DFT results

PScSr, (100) slab, about 10 Å thick (on the ordered crystal's own axes), with Zr for the outermost Sc by HSE06 => calculated E$_{gap}$ 0.0 eV
GeInTe$_3$ in P$\bar{3}$1m, No. 162, freestanding sheet, 4 layers by HSE12 => ionization potential 5.8 eV
perovskite O$_3$RuY (100) surface, 11.6 Å film by PBEsol (remark: doubtful) => work function 4.2 eV
Al$_2$Ba$_2$CaPt$_7$ in C2/m, No. 12, Ga substituting for Al, 1 in 6 by HSE06 => near-Fermi-level density of states (DOS, window half-width ≈ 0.4 eV) 0.287 states/eV per atom
Ag$_2$BGaS$_4$ (100) surface in I$\bar{4}$, No. 82, 5.5 Å film by HISS => calculated E$_{gap}$ 3.0 eV
Nb$_2$Rh$_3$Ta in P4/mmm, No. 123, neutral O interstitial, 24-atom cell by LDA => near-Fermi-level density of states (DOS, window half-width ≈ 0.4 eV) 0.745 states/eV per atom
B$_4$Co$_2$Fe in Immm, No. 71 by HISS (remark: doubtful) => volume per atom 8 A^3/atom
SrRuSi3 in I4mm by PBEsol+DMFT => maximum long-time d-shell magnetic moment in the paramagnetic phase 0.078 Bohr magnetons, instantaneous d-shell moment (maximum over sites) 1.389 Bohr magnetons
Ag$_2$Al$_7$La$_2$Sr in C2/m, No. 12, neutral H interstitial, 36-atom cell by PBEsol => near-Fermi-level density of states (DOS, window half-width ≈ 0.4 eV) 0.419 states/eV per atom
Pt4In3Ga in Fmmm by r2SCAN => volume per atom 17 A^3/atom
RhPdZnAl in P4mm by r2SCAN => lattice parameter a 3.021 Å, cell length c 5.959 Å
O$_6$SbSr$_3$ in R$\bar{3}$, No. 148, Ba substituting for Sr (site 1 of 2), 1 in 12 by r²SCAN+SOC (remark: doubtful: the average over energy may be far from the value at the Fermi level itself, and can even change the other way) => near-Fermi-level density of states (DOS, window half-width ≈ 0.4 eV) 0.814 states/eV per atom
Al$_4$Ge$_2$RhY$_2$ in I4/mmm, No. 139 by SevenNet-0 (machine-learned potential) => elastic stiffness coefficient c$_{44}$ 15.85 GPa, Poisson's ratio (Voigt–Reuss–Hill average) 0.388, longitudinal sound velocity v$_l$ (polycrystalline) 4.795 km s⁻¹, S-wave velocity of the polycrystalline material 2.051 km s⁻¹, Debye temperature Θ$_D$ from the average sound velocity 256.9 K
Al$_2$Ga$_2$Mg in I4/mmm, No. 139, neutral Mg-on-Al antisite defect, 45-atom cell by r2SCAN => mean radial shift ⟨Δr⟩ of the defect's first neighbours (negative if inward) 0.036 Å, max. displacement of host atoms 0.073 Å
NbO$_8$Ti$_2$W in Cmm2, No. 35, neutral Ti monovacancy (site 2 of 2), 24-atom cell by HSE06 => near-Fermi-level density of states (DOS, window half-width ≈ 0.4 eV) 0.287 states/eV per atom
MoRh5Ga4 in P4/mmm, (110) surface, 8.1 Å film by r2SCAN => surface energy σ 1.7 J/m²